Simulation summary

dissociation of adsorbed SiHI2 into SiHI* and I* on Si-terminated C54 TiSi2(111); harmonic transition-state theory on r²SCAN+rVV10//rev-vdW-DF2 (remark: the same calculation in rev-vdW-DF2 missed its lab check on barriers); log10 of the forward rate constant in s⁻¹ (200 °C): 11.7; log10 of the forward rate constant in s⁻¹ (300 °C): 11.8; log10 of the forward rate constant in s⁻¹ (400 °C): 11.9; log10 of the backward rate constant in s⁻¹ (300 °C, per site at unit coverages): 9.1
the reaction NH* + O* → OH* + N* on Si-terminated TaSi2(10-12); harmonic transition-state theory on rev-vdW-DF2 (remark: this method missed its lab check on barriers; the surface itself rearranges); log10 of the forward rate constant in s⁻¹ (200 °C, per site at unit coverages): 1.3; log10 of the forward rate constant in s⁻¹ (300 °C, per site at unit coverages): 3.4; log10 of the forward rate constant in s⁻¹ (400 °C, per site at unit coverages): 4.8; log10 of the backward rate constant in s⁻¹ (300 °C, per site at unit coverages): 11.4
CH3CH* → CH3C* + H* on Ni/Si-terminated NiSi(111); harmonic transition-state theory on optB88-vdW//rev-vdW-DF2 (remark: the same calculation in rev-vdW-DF2 missed its lab check on barriers); log10 of the forward rate constant in s⁻¹ (200 °C): 2.6; log10 of the forward rate constant in s⁻¹ (300 °C): 4.5; log10 of the forward rate constant in s⁻¹ (400 °C): 5.9; log10 of the backward rate constant in s⁻¹ (300 °C, per site at unit coverages): 3.8
MoO(OH)Cl2(ads) → MoO2Cl2(ads) + H(ads) on the Mo(111) surface; harmonic transition-state theory on optB88-vdW//rev-vdW-DF2 (remark: the same calculation in rev-vdW-DF2 missed its lab check on barriers); log10 of the forward rate constant in s⁻¹ (200 °C): 4.6; log10 of the forward rate constant in s⁻¹ (300 °C): 6.1; log10 of the forward rate constant in s⁻¹ (400 °C): 7.1; log10 of the backward rate constant in s⁻¹ (300 °C, per site at unit coverages): 0.3
CH3CH2I(ads) → C2H5(ads) + I(ads) on the Co(0001) surface; harmonic transition-state theory on optB88-vdW//rev-vdW-DF2 (remark: the same calculation in rev-vdW-DF2 missed its lab check on barriers; the barrier may be too low, as DFT didn't follow the whole path); log10 of the forward rate constant in s⁻¹ (200 °C): 11.6; log10 of the forward rate constant in s⁻¹ (300 °C): 11.9; log10 of the forward rate constant in s⁻¹ (400 °C): 12.2; log10 of the backward rate constant in s⁻¹ (300 °C, per site at unit coverages): 1.8; log10 of the reaction probability per collision from the gas (300 °C): 0.0
CH3NCHCH* → CH3NCHC* + H* on Co/Si-terminated CoSi(100); harmonic transition-state theory on optB88-vdW//rev-vdW-DF2 (remark: the same calculation in rev-vdW-DF2 missed its lab check on barriers; the barrier may be too low, as DFT didn't follow the whole path); log10 of the forward rate constant in s⁻¹ (200 °C): 7.1; log10 of the forward rate constant in s⁻¹ (300 °C): 8.2; log10 of the forward rate constant in s⁻¹ (400 °C): 9.0; log10 of the backward rate constant in s⁻¹ (300 °C, per site at unit coverages): 7.1
Rh(CH2CHCH2)* → Rh(CH2CHCH)* + H* on Al/Rh-terminated RhAl(110); harmonic transition-state theory on RPBE//rev-vdW-DF2; log10 of the forward rate constant in s⁻¹ (200 °C): 3.1; log10 of the forward rate constant in s⁻¹ (300 °C): 4.7; log10 of the forward rate constant in s⁻¹ (400 °C): 5.9; log10 of the backward rate constant in s⁻¹ (300 °C, per site at unit coverages): 8.6
the reaction Mo(NH3)Br3* → Mo(NH2)Br3* + H* on Mo/N-terminated β-Mo2N(001); harmonic transition-state theory on RPBE//rev-vdW-DF2 (remark: the barrier may be far too high, as the path may not begin at the reactant's lowest pose); log10 of the forward rate constant in s⁻¹ (200 °C): 4.9; log10 of the forward rate constant in s⁻¹ (300 °C): 6.2; log10 of the forward rate constant in s⁻¹ (400 °C): 7.2; log10 of the backward rate constant in s⁻¹ (300 °C, per site at unit coverages): -1.5
dissociation of adsorbed TiCl into adsorbed Ti and Cl on the Al-terminated γ-TiAl(110) surface; harmonic transition-state theory on rev-vdW-DF2 (remark: this method missed its lab check on barriers); log10 of the forward rate constant in s⁻¹ (200 °C): 2.1; log10 of the forward rate constant in s⁻¹ (300 °C): 3.9; log10 of the forward rate constant in s⁻¹ (400 °C): 5.1; log10 of the backward rate constant in s⁻¹ (300 °C, per site at unit coverages): 11.9
elementary step Al(N(CH3)2)Br2* → Br* + Al(N(CH3)2)Br* on the Al termination of Al3Ti(110); harmonic transition-state theory on RPBE//rev-vdW-DF2; log10 of the forward rate constant in s⁻¹ (200 °C): 11.2; log10 of the forward rate constant in s⁻¹ (300 °C): 11.4; log10 of the forward rate constant in s⁻¹ (400 °C): 11.6; log10 of the backward rate constant in s⁻¹ (300 °C, per site at unit coverages): 10.9; log10 of the reaction probability per collision from the gas (300 °C): 0.0
cyclo[CCCHCHCH]* → CHCHCHCC* on the Si-terminated (10-12) slab of NbSi2; harmonic transition-state theory on optB88-vdW//rev-vdW-DF2 (remark: the same calculation in rev-vdW-DF2 missed its lab check on barriers; the surface itself rearranges); log10 of the forward rate constant in s⁻¹ (200 °C): -3.9; log10 of the forward rate constant in s⁻¹ (300 °C): -0.8; log10 of the forward rate constant in s⁻¹ (400 °C): 1.4
reaction Mo((CH3)3CN)(N(CH3)2)2* → Mo(N(CH3)2)2* + (CH3)3CN* on Si-terminated tetragonal MoSi2(112); harmonic transition-state theory on optB88-vdW//rev-vdW-DF2 (remark: the same calculation in rev-vdW-DF2 missed its lab check on barriers; the barrier may be far too high, as the path may not begin at the reactant's lowest pose); log10 of the forward rate constant in s⁻¹ (200 °C): 3.3; log10 of the forward rate constant in s⁻¹ (300 °C): 5.0; log10 of the forward rate constant in s⁻¹ (400 °C): 6.2; log10 of the backward rate constant in s⁻¹ (300 °C, per site at unit coverages): -2.0
CHOH(ads) → COH(ads) + H(ads) on the W(110) surface; harmonic transition-state theory on RPBE//rev-vdW-DF2; log10 of the forward rate constant in s⁻¹ (200 °C): 13.0; log10 of the forward rate constant in s⁻¹ (300 °C): 13.0; log10 of the forward rate constant in s⁻¹ (400 °C): 13.0; log10 of the backward rate constant in s⁻¹ (300 °C, per site at unit coverages): 3.3
the reaction Ta(C2H5)Cl4* + H* → TaCl4* + C2H6* on Al-terminated Al3Ta(110); harmonic transition-state theory on RPBE//rev-vdW-DF2 (remark: a lower minimum lies just before the saddle); log10 of the forward rate constant in s⁻¹ (200 °C, per site at unit coverages): 8.6; log10 of the forward rate constant in s⁻¹ (300 °C, per site at unit coverages): 9.4; log10 of the forward rate constant in s⁻¹ (400 °C, per site at unit coverages): 9.9
O transfer from adsorbed cyclo[CH(O)CH2CH2CHCHCH] to the Ru(0001) surface to form adsorbed chd, chd: 1,3-cyclohexadiene; harmonic transition-state theory on optB88-vdW//rev-vdW-DF2 (remark: the same calculation in rev-vdW-DF2 missed its lab check on barriers); log10 of the forward rate constant in s⁻¹ (200 °C): 7.8; log10 of the forward rate constant in s⁻¹ (300 °C): 8.8; log10 of the forward rate constant in s⁻¹ (400 °C): 9.6; log10 of the backward rate constant in s⁻¹ (300 °C, per site at unit coverages): 1.1
the reaction SiI2* → SiI* + I* on Si-terminated PtSi(011) (axes b < a < c); harmonic transition-state theory on rev-vdW-DF2 (remark: this method missed its lab check on barriers); log10 of the forward rate constant in s⁻¹ (200 °C): 12.1; log10 of the forward rate constant in s⁻¹ (300 °C): 12.1; log10 of the forward rate constant in s⁻¹ (400 °C): 12.2; log10 of the backward rate constant in s⁻¹ (300 °C, per site at unit coverages): 7.8; log10 of the reaction probability per collision from the gas (300 °C): 0.0